Compound & Case & Method & Shortest nonbonded distance from adsorbate Pt to surface H [Å] & Largest change in Pt-C bond length on adsorption [Å] & Largest change in C-C bond length on adsorption [Å] \\
\hline
Pt(MeCp)Me3 adsorbed on Ge(100)-(2×1), with one H on each dimer atom & coverage 0.78 per nm², intact & r2SCAN+rVV10 & 3.04 & 0.017 & 0.015 \\